DFT results

underdense amorphous InGaZnO<sub>4</sub> of density 4.75 g/cm³, O vacancy holding two H (charge +1; as two H on metals; the missing O was bonded to 1 In and 3 Zn; nearest metals Zn at 1.8 Å, In at 2.0 Å, Zn at 2.1 Å, Zn at 3.0 Å and Zn at 3.1 Å) | DFT-r2SCAN (remark: not checked against measurements; a learned potential made the glass; the structure isn't a minimum in HSE06; this form is never the stable one in HSE06) | square root of the second central moment of the full EPR spectrum due to In, Ga and H hyperfine interactions: 28.4 mT | second-moment width √M<sub>2</sub> of the full In, Ga and H ESR hyperfine envelope omitting the nucleus with the largest share of M<sub>2</sub>: 19.7 mT | normalized participation ratio of the spin density (~170-atom cell): 0.026
rutile SnO<sub>2</sub>, Er dopant on a Sn site, in the growth that favours it most, with chemical potentials relative to the elements of -8.26 eV for Er and -3.41 eV for Sn | r²SCAN with HSE06 band edges + a polaron self-interaction correction (remark: the guest's 4f shell is frozen; not checked against measurements) | defect formation energy of the 0 charge state for E<sub>F</sub> at the valence band edge: 2.79 eV
ScF<sub>3</sub>(100) at its fivefold site, reaction Sc* + 3 F* + 2 HBr(g) → Sc vacancy + ScFBr2(g) + 2 HF(g) at a top Sc atom (originally bonded to 5 F), 1.62 nm² cell | r²SCAN+rVV10 (remark: this method missed its lab check on which materials etch; the vacancy's form may be peculiar to r2SCAN+rVV10) | energy change of the overall reaction per etched atom: 5.57 eV
decomposition of surface-bound CH<sub>4</sub> to surface-bound CH<sub>3</sub> and hydrogen adatom on Rh(111) | optB88-vdW//rev-vdW-DF2 (remark: not checked against measurements) | ΔE<sub>r</sub> (each adsorbed species calculated separately): 0.15 eV
bare Cu(111) surface, reaction RuCpEt(CO)2 → Ru(C5H5)(CO)2* + Et* (RuCpEt(CO)2 = dicarbonyl(cyclopentadienyl)(ethyl)ruthenium), 0.88 nm² cell, gas at 10 Pa | transition-state theory on r²SCAN+rVV10 (remark: this method missed its lab check on sticking probabilities; a lower path may exist; the saddle may be that of another motion; with estimated vibrations) | log₁₀ of the net reaction rate per surface site (s⁻¹) at 150 °C, side reactions ignored: -3.1 | log₁₀ of the net reaction rate per surface site (s⁻¹) at 250 °C, side reactions ignored: -2.8 | log₁₀ of the net reaction rate per surface site (s⁻¹) at 350 °C, side reactions ignored: -2.6 | log₁₀ of the net reaction rate per surface site (s⁻¹) at 450 °C, side reactions ignored: -2.6
4H-SiC, H at an interstitial site next to an O dopant on a C site, 4H polytype, charge 0, spin 1/2, on the quasi-cubic site of C, about C1 symmetry, nucleus: Si with 4 C at 1.86 to 1.89 Å, 2.93 Å from the atom with the most spin | DFT-HSE06 (remark: this charge is never the stable one; the isotropic part lacks core polarization) | ²⁹Si A-tensor principal component of least magnitude: -19.5 MHz | ²⁹Si hyperfine parameter A<sub>2</sub> (principal values ordered by magnitude): -20.0 MHz | silicon-29 hyperfine interaction along the principal axis of strongest coupling: -26.0 MHz
polar orthorhombic (Pca21) Hf0.5Zr0.5O2 with Al on 12.5% of the cation sites and W on 6.25% of the cation sites, stress-free, one quasi-random Hf13Zr13Al4W2O64 cell, single domain, axis 1 the long one and 3 along the polarization as counted from fluorite | r²SCAN+rVV10 | electronic (clamped-ion) part of the piezoelectric coefficient e33: 0.49 C/m2 | e33, ionic part: -2.71 C/m2 | frozen-ion elastic constant C33: 454 GPa
F-loss channel forming FeOF⁻ in DEA to gaseous FeOF<sub>2</sub> | r²SCAN-D4//ωB97X-D3(BJ) (remark: not checked against measurements; the double hybrid and the other functionals disagree) | thermochemical threshold at 0 K: 1.82 eV
gas-phase reaction Al(C2H5)Br2 → AlBr2 + C2H5 | optB88-vdW//PBE0-D3(BJ) (remark: not checked against measurements) | ΔH<sub>rxn</sub> at 298 K: 294.7 kJ/mol
Al-doped tetragonal (P42/nmc) Hf<sub>0.5</sub>Zr<sub>0.5</sub>O<sub>2</sub> with Al on 12.5% of cation sites and compensating vacancies on 3.12% of O sites, clamped to the polar phase's (001) plane at 0% biaxial strain, in its own lowest orientation, one quasi-random Hf14Zr14Al4O62 cell | HSE06 on r²SCAN+rVV10 geometries (remark: not checked against measurements; the tetragonal cell is distorted, and is tetragonal only on average) | calculated E<sub>gap</sub> (counting any defect levels): 5.5 eV
dissociation step *SiHN(CH<sub>3</sub>)<sub>2</sub> → *N(CH<sub>3</sub>)<sub>2</sub> + *SiH on the (110) facet of Mo | optB88-vdW//rev-vdW-DF2 (remark: the same calculation in rev-vdW-DF2 missed its lab check) | forward activation barrier from the adsorbed reactant: 0.39 eV
splitting of surface-bound AlH(N(CH<sub>3</sub>)<sub>3</sub>) into surface-bound AlH and N(CH<sub>3</sub>)<sub>3</sub> fragments on the (0001) face of cobalt | RPBE//rev-vdW-DF2 | forward activation barrier from the adsorbed reactant: 0.71 eV
TiCl<sub>4</sub> on AlN(0001), top Al atoms three-quarters NH<sub>2</sub>-terminated and one-quarter NH<sub>3</sub>-terminated, coverage 1.00 per nm², intact | r²SCAN+rVV10 (remark: the slab has an unscreened polarization field) | surface distortion energy: 0.01 eV | deformation energy of the adsorbate: 0.01 eV | interaction energy of the strained adsorbate and surface in the distortion/interaction analysis: -0.48 eV | nonlocal correlation contribution to the adsorption energy (dispersion): -0.31 eV | ΔZPVE upon adsorption: 0.01 eV | ω<sub>max</sub> of the adsorbate (harmonic): 498 cm⁻¹
alpha-quartz SiO2 in P3221, Pd on Si's site, net spin 2 μB at charge 0 and 1 μB at charge -1, in a metastable form at charge 0 | HSE06 + one-dimensional multiphonon theory (remark: a lower state was found; other routes probably dominate; depends on where the coupling is taken; such values missed their lab check badly, and real capture can be far faster) | direct nonradiative multiphonon hole capture cross section at T = 300 K, initial charge state -1: 1.1e-18 cm² | direct nonradiative multiphonon hole capture cross section at T = 150 K, initial charge state -1: 7.3e-19 cm² | direct nonradiative multiphonon hole capture cross section at T = 450 K, initial charge state -1: 2.6e-18 cm² | nonradiative hole capture coefficient at 300 K, direct multiphonon emission, for a centre initially in charge state -1: 6.5e-12 cm³/s | E<sub>a</sub>(σ<sub>p</sub>) near 300 K, q = -1 before capture: 0.04 eV
ClF<sub>3</sub> on an initially clean TiO<sub>2</sub>(101) surface, anatase polymorph, coverage 0.86 per nm², intact | ωB97M-V//r²SCAN+rVV10 (remark: not checked against measurements; at best metastable, as a reacted form is lower in r2SCAN+rVV10) | energy of adsorption, negative when adsorption is favorable: -0.72 eV
diamond cubic Si in Fd-3m, Te on Si's site, charge +1, 1 unpaired electron, no free-carrier scattering, 1e20 defects/cm³ | r²SCAN + T-matrix and Boltzmann transport (remark: this method missed its lab check on dopants that give free carriers; leaves out scattering by the defect's spin or reorientation; sensitive to a small gap between the defect's levels) | κ<sub>L</sub> at 200 K: 82.7 W m-1 K-1 | κ<sub>L</sub> at 400 K: 49.7 W m-1 K-1 | κ<sub>L</sub> at 600 K: 36.5 W m-1 K-1
(100)-oriented Cu<sub>2</sub>O carrying 5.6 OH/nm² in bridge sites (simulating copper's native oxide) relative to an amorphous SiO<sub>2</sub> substrate carrying 4.1 OH/nm², initial uptake of tricarbonyl(trimethylenemethane)ruthenium after the inhibitor acetylacetone (enol) (100 Pa; a full layer wherever it stays), precursor at 10 Pa | transition-state theory on HSE06-D3(BJ)//r²SCAN+rVV10 (no better than guessing on published processes) (remark: r2SCAN+rVV10 missed its lab check on sticking probabilities; first steps on ideal surfaces, not a film's selectivity; one patch of a glass that a learned potential made; the reference surface relaxed to a lower form; the slab has a lower form; this approach missed its lab check on selectivity; uptake on oxidised Cu is rough) | log₁₀ of the uptake selectivity ratio, oxidized Cu over SiO<sub>2</sub>, at 150 °C: -20.5
α-Al<sub>2</sub>O<sub>3</sub>, Ir at an interstitial site, net spin 0 μB at charge +3 and 1 μB at charge +2, in a metastable form at charge +2 | HISS (remark: the same atoms are lower as another defect; such barriers missed their lab check, and real ones can be far lower) | Marcus activation energy for electron capture by the defect in charge state +3: 0.60 eV | classical hole-capture energy barrier from the crossing of the configuration-coordinate curves, initial charge +2: 1.69 eV | Marcus barrier for valence-band hole capture by the +2 charge state: 1.37 eV
decomposition of surface-bound CH<sub>2</sub>NH to surface-bound CHNH and hydrogen adatom on Ru(0001) | optB88-vdW//rev-vdW-DF2 (remark: the same calculation in rev-vdW-DF2 missed its lab check) | forward activation barrier from the adsorbed reactant: 0.22 eV | apparent activation energy relative to the gas-phase reactant: -1.64 eV
PF3 adsorbed on Si-terminated CoSi2(111) | RPBE//rev-vdW-DF2 (remark: the same calculation in rev-vdW-DF2 missed its lab check on binding energies) | adsorption free energy in the harmonic approximation at 200 °C and 10 Pa: 0.66 eV | adsorption free energy in the harmonic approximation at 300 °C and 10 Pa: 0.92 eV | adsorption free energy in the harmonic approximation at 400 °C and 10 Pa: 1.18 eV
InMe3 adsorbed on β-Si3N4(0001) with 6.0 F and 6.0 NH per nm², coverage 0.67 per nm², intact | RPBE-D3//r²SCAN+rVV10 (remark: not checked against measurements) | energy of adsorption, negative when adsorption is favorable: -0.47 eV
Ir in Fm-3m, no. 225, open ledge with line direction [11-2] on the (111)-oriented surface, unreconstructed, one layer high, from the vicinal (243) surface with terraces 8.1 Å wide | RPBE on rescaled PBEsol geometries (remark: the same calculation in r2SCAN+rVV10 missed its lab check) | E<sub>step</sub> per period along the step: 1149 meV | formation energy per unit length of step edge: 241.4 meV/Å
F on O's site in amorphous In-Ga oxide (In:Ga = 1:5), at an O site originally bonded to Ga at 1.84 Å, Ga at 1.87 Å, In at 2.09 Å, Fermi level at the conduction band minimum, against ½F2 and ½O2 | DD-PBE0 (remark: a learned potential made the glass; not checked against measurements; one site in one model; includes a lasting rearrangement of the glass) | E<sub>form</sub>, charge state +1: 0.13 eV
initially bare amorphous HfO2, after replacing 5.0 O per nm² by 2 Cl each, 1.20 nm² cell | r²SCAN+rVV10 (remark: a rebuilt layer, which a real surface needn't reach; one patch of a glass that a learned potential made) | mean net atomic charge (Bader) before modification, surface Hf that gains 1 added Cl neighbors: 2.69 e | mean net atomic charge (Bader) after modification, surface Hf with 1 added Cl neighbors: 2.67 e | average backbond length to O before the modification for surface Hf bound to 1 of the added Cl (intact backbonds only): 2.193 angstrom | mean bond distance from surface Hf carrying 1 added Cl to its back-bonded O neighbours, intact bonds, after modification: 2.126 angstrom
amorphous In-Ga-Zn oxide (In:Ga:Zn = 1:1:2), O atom (bonded to 2 Ga and 1 Zn; 3.72 Å from the defect) (the higher in coupling of 2 such) at interstitial H (charge +1; as a hydroxyl; nearest metals Zn at 2.4 Å, Zn at 2.6 Å, Zn at 2.9 Å, In at 2.9 Å and In at 3.4 Å) | HSE06 on r²SCAN geometries (remark: such values missed their lab check; a learned potential made the glass) | electric quadrupole coupling constant C_Q of the O-17 nucleus: 6.11 MHz
fluorinated (111) facet of bixbyite-structured In<sub>2</sub>O<sub>3</sub> carrying 3.4 bridging fluorine atoms per square nanometer, after taking up 0.6 HF per square nanometer, 1.78 nm² cell | r²SCAN+rVV10 (remark: from a provisional projection) | average H–O ICOHP of added H bonded to 1 O: -9.34 eV | average H–O ICOBI of added H atoms coordinated to 1 O: 0.82
surface reaction SiI<sub>2</sub>CH<sub>3</sub>_ads → CH<sub>3</sub>_ads + SiI<sub>2</sub>_ads on tetragonal WSi<sub>2</sub>(112), Si termination | optB88-vdW//rev-vdW-DF2 (remark: the same calculation in rev-vdW-DF2 missed its lab check; only an estimate, as no saddle converged) | forward activation barrier from the adsorbed reactant: 1.11 eV
TiAl3 in I4/mmm, interstitial N, most stable site, N next to 4 Al and 2 Ti | DFT-r2SCAN | smallest ħω of the three localized N modes in a rigid host lattice: 30 meV | intermediate ħω of the three localized N modes in a rigid host lattice: 70 meV | energy of the highest of the three local vibrational modes of N in a frozen host lattice: 76 meV
gas-phase reaction e + HfCl<sub>3</sub>(OAc) → HfCl<sub>3</sub> + OAc⁺ + 2e with rearrangement of the cation | PBE0-D3(BJ)//ωB97X-D3(BJ) (remark: not checked against measurements) | thermochemical threshold at 0 K: 13.34 eV
electron-attachment-induced cleavage of vapor-phase SOF<sub>2</sub> into neutral SF<sub>2</sub> and the atomic oxygen anion | ωB97M-V//ωB97X-D3(BJ) (remark: not checked against measurements) | thermochemical threshold at 0 K: 4.02 eV
the gas-phase dissociative ionization e⁻ + SnCl3(acac) → SnCl2(acac) + Cl⁺ + 2 e⁻, acac: acetylacetonato | PBE0-D3(BJ)//ωB97X-D3(BJ) (remark: not checked against measurements) | thermochemical threshold at 0 K: 16.39 eV
free-standing (001) slab of polar orthorhombic (Pca21) Hf<sub>0.5</sub>Zr<sub>0.5</sub>O<sub>2</sub> with 6 cation layers, polar axis c, Hf and Zr in alternate planes, with 1 × (O replaced by N on the positive face and H⁺ added on the negative face) per 26 Å² cell | r²SCAN+rVV10 (remark: not checked against measurements) | CN_eff (cation layer 1 from the polarization's positive face): 5.1 | CN_eff (cation layer 2 from the polarization's positive face): 6.2 | CN_eff (cation layer 3 from the polarization's positive face): 6.8 | CN_eff (cation layer 4 from the polarization's positive face): 6.8 | CN_eff (cation layer 5 from the polarization's positive face): 6.7 | CN_eff (cation layer 6 from the polarization's positive face): 5.7